Calculated properties

According to r2SCAN+rVV10, the 237Np Mössbauer parameters of Np₃AgTl₂S₈ (Cm) has a mean isomer shift against NpAl2 of -5 mm/s.
According to DFT-r2SCAN, the 237Np Mössbauer parameters of Np₂K₃O₇ (P1̄) has a mean isomer shift against NpAl2 of -47 mm/s.
At the DFT-r2SCAN level, the 237Np Mössbauer parameters of Fr₂Np₃O₁₄Te₂ (P1̄) shows a mean isomer shift against NpAl2 of -50 mm/s.
According to DFT-r2SCAN, the 237Np Mössbauer parameters of Np₂AcRb₂O₇ (P2₁) has a mean isomer shift against NpAl2 of -21 mm/s.
According to DFT-r2SCAN, the 237Np Mössbauer spectrum of Rb4KNp3O12 (I4/mmm) has a mean isomer shift against NpAl2 of -64 mm/s.
According to DFT-r2SCAN, the 237Np Mössbauer parameters of NpPS₄ (I4₁/acd) has a mean isomer shift against NpAl2 of 30 mm/s.
At the DFT-r2SCAN level, the 237Np Mössbauer parameters of Np₂La₃O₁₀ (P1̄) shows a mean isomer shift against NpAl2 of -40 mm/s.
According to DFT-r2SCAN, the 237Np Mössbauer spectrum of Np3Si2 (P4/mbm) has a mean isomer shift against NpAl2 of 1 mm/s.
At the DFT-r2SCAN level, the 237Np Mössbauer parameters of Np₃Hg₂CsCl₁₂ (C2/m) shows a mean isomer shift against NpAl2 of 14 mm/s.
At the DFT-r2SCAN level, the 237Np Mössbauer spectrum of Ba4YNp3O12 (C2/m) shows a mean isomer shift against NpAl2 of -20 mm/s.
At the DFT-r2SCAN level, the 237Np Mössbauer parameters of Np₂KRb₂O₇ (P1̄) shows a mean isomer shift against NpAl2 of -46 mm/s.
At the DFT-r2SCAN level, the 237Np Mössbauer parameters of Np₂AsON (P3m1) shows a mean isomer shift against NpAl2 of -5 mm/s.
According to r2SCAN+rVV10, the 237Np Mössbauer spectrum of Rb3HgNp3S8 (C2/m) has a mean isomer shift against NpAl2 of 5 mm/s.
At the r2SCAN+rVV10 level, the 237Np Mössbauer parameters of Np₂KS₄ (P2/m) shows a mean isomer shift against NpAl2 of 8 mm/s.
At the DFT-r2SCAN level, the 237Np Mössbauer parameters of Np₂SrCs₃O₉ (P3m1) shows a mean isomer shift against NpAl2 of -68 mm/s.
At the DFT-r2SCAN level, the 237Np Mössbauer parameters of Np₃LiK₄O₁₂ (I4/mmm) shows a mean isomer shift against NpAl2 of -67 mm/s.
According to DFT-r2SCAN, the 237Np Mössbauer parameters of PuNp₆O₁₂ (P1̄) has a mean isomer shift against NpAl2 of 9 mm/s.
According to DFT-r2SCAN, the 237Np Mössbauer parameters of Np₃S₅ (Pnma) has a mean isomer shift against NpAl2 of 18 mm/s.